Calculated properties

Within PBEsol, the (11-20) surface of NiSiP2 (space group P3m1) (8.6 Å film) is found to have a γ_surf of 0.92 J m⁻².
As measured, CuO (C2/c) has a work function of 5.34 eV (photoemission). Within r2SCAN, CuO (100) (space group I4/m) (3.4 Å thick) is found to have a WF of 4.92 eV.